## Ti5Ge (space group Cmmm, No. 65)
PET-OMAD-S (machine-learned potential) results
lowest optical phonon at the zone centre (negative if imaginary): 154.7 cm⁻¹

## ordered RbCaAs0.5Sb0.5 (space group P4mm, No. 99)
r2SCAN results
lowest optical phonon at the zone centre (negative if imaginary): 41.78 cm⁻¹
mean lattice thermal conductivity at 300 K: 1.239 W/(m K)
lattice thermal conductivity across the c axis at 300 K: 1.519 W/(m K)
lattice thermal conductivity along the c axis at 300 K: 0.680 W/(m K)
mean lattice thermal conductivity at 300 K with a single isotope of each element: 1.255 W/(m K)